Compound & Symmetry & Theory & Magnetisation [T] \\
\hline
MgCrPaO$_{6}$ & C2, no. 5 & r²SCAN & 0.11 \\